Calculated properties

| Formula | Symmetry | Case | Method | Result | lab value |
|---|---|---|---|---|---|
| Fe$_{15}$MoO$_{24}$ | No. 156 | - | r²SCAN+U | density 5.00 g/cm³; energy above competing phases 53 meV/atom | - |
| Ba$_{5}$Cl$_{2}$O$_{9}$Sb$_{2}$ | No. 166 | - | DFT (r2SCAN) | density 5.07 g/cm³; energy above competing phases 41 meV/atom; cohesive energy 4.96 eV/atom | - |
| ClMg$_{2}$N | No. 166 | - | DFT (r2SCAN) | density 2.92 g/cm³; energy above competing phases 5 meV/atom; cohesive energy 3.76 eV/atom | - |
| CrSeCl | I41md | - | DFT (PBE) | density 4.13 g/cm³; cohesive energy 3.54 eV/atom | - |
| AsCoKO$_{4}$ | No. 148 | - | r²SCAN+U | density 3.73 g/cm³; energy above competing phases -47 meV/atom | - |
| F$_{6}$O$_{4}$S$_{3}$ | No. 8 | - | r²SCAN+D4 | density 2.47 g/cm³; energy above competing phases 183 meV/atom | - |
| BiLiSe$_{2}$ | No. 164 | - | DFT (r2SCAN) | density 6.33 g/cm³; energy above competing phases 26 meV/atom; cohesive energy 3.02 eV/atom | - |
| Ag$_{3}$TmZn$_{2}$ | No. 20 | - | DFT (r2SCAN) | density 9.87 g/cm³; states at Fermi level 0.08 per eV per atom | - |
| C$_{4}$N$_{4}$O$_{2}$S$_{2}$ | No. 12 | - | r²SCAN+D4 | density 1.86 g/cm³ | - |
| Zr2AsTe2 | P-3m1 | - | r²SCAN+rVV10 | density 6.40 g/cm³; energy above competing phases 6 meV/atom; cohesive energy 5.19 eV/atom; states at Fermi level 0.33 per eV per atom | - |
| BaTc2Sb2 | I4/mmm | - | r²SCAN+rVV10 | density 7.55 g/cm³; energy above competing phases 254 meV/atom; cohesive energy 4.52 eV/atom; states at Fermi level 0.55 per eV per atom | - |
| RhSbSe | No. 198 | - | r²SCAN+D4 | density 8.46 g/cm³; energy above competing phases -133 meV/atom | density = 8.56 g/cm³ (pyrite type, 298 K, ordered, X-ray density) |
| GeO$_{6}$Sn$_{2}$ | No. 136 | - | DFT (r2SCAN) | density 6.74 g/cm³; energy above competing phases 28 meV/atom; cohesive energy 4.87 eV/atom | - |
| AgAlLa$_{2}$ | No. 225 | - | DFT (r2SCAN) | density 6.06 g/cm³; energy above competing phases 58 meV/atom; cohesive energy 3.89 eV/atom; states at Fermi level 0.89 per eV per atom | - |
| ZrBrCl | P21/m | - | r²SCAN+rVV10 | density 4.63 g/cm³; cohesive energy 4.67 eV/atom | - |
| FeGaO$_{6}$Re | No. 113 | - | r²SCAN+rVV10 | density 7.32 g/cm³; cohesive energy 5.49 eV/atom | - |
| MnSb$_{2}$Ti$_{5}$ | No. 140 | - | DFT (r2SCAN) | density 6.31 g/cm³; energy above competing phases 1 meV/atom; cohesive energy 4.41 eV/atom; states at Fermi level 0.93 per eV per atom | - |
| Cl$_{12}$Rb$_{4}$Ru$_{3}$ | No. 166 | - | r²SCAN+rVV10 | density 3.72 g/cm³; energy above competing phases 12 meV/atom; cohesive energy 3.55 eV/atom | - |
| NaMnTiF6 | P-31c | - | DFT (r2SCAN) | density 3.30 g/cm³; energy above competing phases 40 meV/atom; cohesive energy 4.82 eV/atom | - |
| BiO$_{3}$Sc | No. 161 | - | DFT (r2SCAN) | density 7.27 g/cm³; energy above competing phases 27 meV/atom; cohesive energy 5.51 eV/atom | - |
| BaO$_{4}$SrZr | No. 57 | - | DFT (r2SCAN) | density 5.57 g/cm³; energy above competing phases 33 meV/atom; cohesive energy 6.37 eV/atom | - |
| Cd(OH)$_{2}$·H$_{2}$O | No. 31 | - | r²SCAN+D3 | density 3.95 g/cm³; energy above competing phases 8 meV/atom | - |
| B$_{6}$LiTa$_{2}$ | No. 191 | - | DFT (PBE) | density 8.98 g/cm³; energy above competing phases -90 meV/atom; cohesive energy 6.77 eV/atom; states at Fermi level 0.20 per eV per atom | - |
| Se$_{3}$Y$_{2}$ | No. 70 | - | DFT (r2SCAN) | density 4.73 g/cm³; energy above competing phases -94 meV/atom; cohesive energy 5.36 eV/atom | density = 5.13 g/cm³ |
| PdSbZr | No. 62 | - | DFT (r2SCAN) | density 8.97 g/cm³; energy above competing phases 29 meV/atom; cohesive energy 4.92 eV/atom; states at Fermi level 0.41 per eV per atom | - |
| CrInMnS$_{4}$ | No. 74 | - | DFT (r2SCAN) | density 4.10 g/cm³; energy above competing phases 22 meV/atom; cohesive energy 3.97 eV/atom | - |
| Ga$_{4}$Pt$_{4}$Y$_{3}$ | No. 71 | - | DFT (PBE) | density 10.35 g/cm³; energy above competing phases -6 meV/atom; cohesive energy 5.14 eV/atom; states at Fermi level 0.58 per eV per atom | - |
| Ba2SbTe | P21/c | no spin | DFT (r2SCAN) | density 5.10 g/cm³; cohesive energy 3.81 eV/atom | - |
| As$_{4}$Fe$_{3}$Na$_{4}$ | No. 111 | - | DFT (PBE) | density 4.22 g/cm³; energy above competing phases 33 meV/atom; cohesive energy 3.10 eV/atom; states at Fermi level 0.32 per eV per atom | - |
| OV | No. 194 | - | DFT (r2SCAN) | density 5.70 g/cm³; cohesive energy 5.73 eV/atom | OV (Fm-3m): density = 5.5 g/cm³, cohesive energy = 1195 kJ/mol (heats of formation) |
| Lu2Os3Zn | P63/mmc | - | DFT (r2SCAN) | density 15.85 g/cm³; energy above competing phases 65 meV/atom; cohesive energy 6.09 eV/atom; states at Fermi level 0.70 per eV per atom | - |
| RbHgBr3 | P4/mmm | - | r²SCAN+rVV10 | density 5.49 g/cm³; energy above competing phases 13 meV/atom; cohesive energy 2.35 eV/atom | - |